Crystal  Symmetry  Case  Theory  Remark  Result
wet-chemical oxidation of silicon by an aqueous HCl/H2O2 mixture as modeled at the Si-Si bond of the SiH(SiH3)F-SiH3 cluster  -  3 further explicit waters, etchant at 1 mol/L, its parts already together, multistep oxidation  LC-ωPBE-D3(BJ)/SMD//B3LYP-D4  this method missed its lab check  largest free energy barrier at 25 °C measured from the reactants or any preceding minimum 114.3 kJ mol⁻¹; common logarithm of the transition-state theory (TST) rate per bond per second with 1 molar pre-associated etchant at 25 °C -7.2
adsorbed layer of O atoms on Al-terminated Ni2Al3(10-11)  -  1.21 nm² cell  rev-vdW-DF2  the surface itself rearranges; lies above a mixture of thinner and denser layers in rev-vdW-DF2  surface work function at 8.3 adsorbates/nm² 4.25 eV; q_Bader per adsorbate (average, 8.3 nm⁻²) -1.73 e; surface work function at 10.8 adsorbates/nm² 4.93 eV; q_Bader per adsorbate (average, 10.8 nm⁻²) -1.70 e
GaN (wurtzite), Ca content 16.7% and Hf content 16.7% of cation sites  -  (0001) film at 0% biaxial strain, one quasi-random Ga32Ca8Hf8N48 cell, uniform polarization reversal through the layered hexagonal structure  DFT-r2SCAN  not checked against measurements  switching barrier Eb 338.9 meV per formula unit; energy of the switched state relative to the initial state, with the dopant sites unchanged -1.6 meV per formula unit; ½ΔP on switching, c-axis component 114.2 μC/cm2
adsorbed Al monomer on compressively strained Ir(111) (1.5%, biaxial)  -  -  transition-state theory on r2SCAN+rVV10  not checked against measurements  single-path hopping rate in the most favourable direction at 25 °C 9.2e+08 s⁻¹; single-path hopping rate in the most favourable direction at 100 °C 5e+09 s⁻¹; single-path hopping rate in the most favourable direction at 250 °C 3.5e+10 s⁻¹; single-path hopping rate in the most favourable direction at 400 °C 1e+11 s⁻¹
adsorbate-free monoclinic HfO2(-111)  -  one impact of a neutral 25 eV Br atom, incident along the normal, on a line that passes 0.80 Å from O 1.2 Å below the top and 1.59 Å from Hf 1.2 Å below the top, slab at 0 K  r2SCAN molecular dynamics  one trajectory, not a mean  kinetic energy of the retained atoms at the end of the 377 fs run 8.10 eV; final ΔE_pot (t = 377 fs) 9.12 eV; energy dissipated by the damping representing the surrounding solid by the end of the 377 fs run 7.75 eV
amorphous GaZnO_x (Ga/Zn = 1/1)  -  Zn atom (bonded to 5 O at 1.98 to 2.18 Å), defect-free, quenched sample 6  HSE06 on r2SCAN geometries  such values missed their lab check; a learned potential made the glass; the sign means little, as η is near 1  zinc-67 quadrupolar coupling C_Q -20.3 MHz
HfO2 in the polar orthorhombic (Pca2₁) phase with anion-site N (3.12%) and compensating vacancies on 1.56% of the O sites  -  (111) film at -2% biaxial strain, Hf32O61N2 cell, uniform polarization reversal with oxygen crossing the cation planes, through Pbcm  DFT (LDA)  the same calculation in r2SCAN+rVV10 missed its lab check; real films switch at far lower fields  Ec,int from the path's maximum slope, forward direction 20.8 MV/cm; theoretical intrinsic coercivity from the steepest slope of the polarization-reversal path, backward 20.9 MV/cm
Al/Ru-terminated RuAl(110) with adsorbed CH2C(O)CHCCH  -  -  optB88-vdW//rev-vdW-DF2  the same calculation in rev-vdW-DF2 missed its lab check  reaction energy to form it from the gases CH4, H2O and H2 4.82 eV
HfB2  P6/mmm  Ta at the Hf position (Ta_{Hf})  DFT-r2SCAN  not checked against measurements; may not be converged with the cell's size  solution energy of Ta relative to bulk Ta and bulk Hf 1.02 eV
zinc blende GaN with Ca on 12.5% of the cation sites and Ge on 12.5% of the cation sites  -  stress-free, one quasi-random Ga36Ca6Ge6N48 cell  HSE06 on r2SCAN+rVV10 geometries  not checked against measurements  total energy difference with respect to the wurtzite phase 7.3 meV per formula unit
SiO2 on Si0.5Ge0.5(001) strained to Si  -  Si dangling bond (backed by two Si and one Ge, a model of the Pb1 centre) near the interface, 1.0 Å into the Si0.5Ge0.5 from interface 1, total charge 0, reaction: Si• + H2O → Si-OH + H  RPBE  one path at one site in one model; the released atom ends up bonded, not free; an end point may not be fully relaxed; not checked against measurements  forward barrier height 1.87 eV
clean Al(111)  -  surface Al atom (bonded to 5 Al, and to C of the adsorbate; 0.4 Å above the adsorbate-free surface's top heavy atom) beside reacted Mo(CO)6 (split into C6MoO5 (on Al) and O (on Al)), coverage 0.91 per nm²  PBEsol ΔSCF on r2SCAN+rVV10 geometries  its lab check passed, but had no case like this; other products may be lower  binding energy of the Al 2p3/2 photoemission line (zero at the Fermi level, calibrated using one measured line) 72.62 eV; Al 2p3/2 CLS relative to the substrate component -0.02 eV
Ti(C6H6)2 adsorbed on a silicon-terminated C54 TiSi2(111) surface already carrying 3.9 N(CH3)2 per square nanometer  -  1.82 nm² cell  RPBE//rev-vdW-DF2  the same calculation in rev-vdW-DF2 missed its lab check on clean surfaces  adsorption energy, with more negative values meaning stronger binding 0.34 eV
extra N atom at an interstitial site near the amorphous HfO2/amorphous In3GaZn2O8 interface  -  0.6 Å into the amorphous In3GaZn2O8 from interface 2, bonded to 2 O at charge +3, bonded to 2 Hf + 1 In + 1 O at charge -1, Fermi level at the VBM of amorphous In3GaZn2O8, against N2 molecules  HISS  one site in one model; includes a wider rearrangement of the stack; not checked against measurements  formation energy (q = 0) 3.65 eV; formation energy (q = -1) 6.82 eV
3C-SiC  -  Fe at the Si position (Fe_{Si}), charge +2, 2 unpaired electrons  DFT-HSE06  from a small supercell, whose images affect the defect strongly  distance between Fe and its nearest C neighbour 1.91 Å; radial force constant of the shortest Fe–C pair 7.5 eV/Å²; Fe–C distance (2nd to 4th nearest C atoms) 1.91 Å; radial force constant kr between Fe and each of the 2nd to 4th closest neighbouring C atoms 8.0 eV/Å²
gas-phase reaction TaH3Cl2 + H2 → TaH4Cl + HCl  -  -  PBE0-D3(BJ)//ωB97X-D3(BJ)  the same calculation in ωB97M-V missed its lab check on transition metals' reaction enthalpies  298 K reaction enthalpy 197.0 kJ mol⁻¹
cation-deficient wurtzite Al0.75Sc0.25N with 2.08% of cation sites vacant to compensate Hf on 6.25% of cation sites  -  (0001) film at -2% biaxial strain, one quasi-random Al32Sc12Hf3N48 cell, uniform polarization reversal through the layered hexagonal structure  HSE06 on r2SCAN+rVV10 geometries  not checked against measurements  switching barrier Eb 317.8 meV per formula unit
a-Ga2O3  -  O atom (bonded to 3 Ga at 1.82 to 2.06 Å), defect-free, quenched sample 8  DFT-r2SCAN  such values missed their lab check; a learned potential made the glass  ¹⁷O quadrupolar coupling constant C_Q 6.17 MHz; quadrupolar asymmetry parameter ηQ 0.35
dissociation of Mo(NH3)(PF3)3* into Mo(PF3)3* and NH3* on Mo/N-terminated β-Mo2N(001)  -  -  rev-vdW-DF2  this method puts whole depositions too far uphill; the program warned about an electronic state  reaction energy with each species adsorbed separately -0.41 eV
the aqueous equilibrium [Hg(C2H3O2)(H2O)3]⁺ ⇌ [Hg(C2H3O2)(OH)(H2O)2] + H⁺  -  ligand, in any protonation state: acetate  PBE0-D3(BJ)/SMD//B3LYP-D4 with 12 explicit outer waters  the same calculation in ωB97M-V/SMD missed its lab check; the method's mean absolute error on like measurements is 2.2 log units; a structure keeps a stray imaginary mode  pKa value at 25 °C 0.7
alpha-Al2O3  -  Cu–Ga defect pair (Cu_{i}–Ga_{Al}), charge +2, spin 1/2, about C1 symmetry, nucleus: O with 1 Cu at 1.90 Å, 3 Al at 1.90 to 2.09 Å and 1 Ga at 2.17 Å, 1.9 Å from the atom with the most spin  r2SCAN on HSE06 geometries  in a test radical the isotropic part was over 25% off the all-electron value  isotropic part of the ¹⁷O hyperfine tensor -42.6 MHz; ¹⁷O dipolar hyperfine coupling T (A∥ = a_iso + 2T) -20.1 MHz
reaction 1/2 [Cu(Me-amd)]2(g) + 1/2 H2(g) → Cu(s) + HMe-amd(g)  -  HMe-amd: N,N'-dimethylacetamidine, Me-amd: N,N'-dimethylacetamidinate  r2SCAN+rVV10//rev-vdW-DF2  this method missed its lab check, putting depositions too far uphill  ΔEel for the reaction -0.88 eV; ΔG_rxn (200 °C, each gas at 1 bar) -0.94 eV; ΔG_rxn (300 °C, each gas at 1 bar) -0.98 eV; ΔG_rxn (400 °C, each gas at 1 bar) -1.01 eV
pristine TiN (100) facet  -  O atom (in C9H21O3Ti; bonded to C and Ti, and to Ti of the surface; one of 3 alike) of the adsorbed product of the step Ti(OiPr)4 → Ti(OiPr)3* + OiPr*, coverage 0.86 per nm²  r2SCAN ΔSCF on r2SCAN+rVV10 geometries  its lab check passed, but had no case like this; not fully relaxed in its magnetic state; the product may have lower forms; the hole is probably overscreened in this small cell  binding energy of the O 1s photoemission line (zero at the Fermi level, calibrated using one measured line) 532.31 eV
α-quartz SiO2(0001) with 9.7 F per nm²  -  etch step (*O)2SiF2 + Cl(g) → (*O)SiClF2 + *O• (Cl• breaking the Si-O back bond, from the Si side), 1.44 nm² cell  RPBE//r2SCAN+rVV10  r2SCAN+rVV10 missed its lab check on barriers; semilocal DFT tends to lower or remove radicals' barriers; without the halogen atom's spin-orbit coupling  ΔETS (relative to the separated reactants) 1.37 eV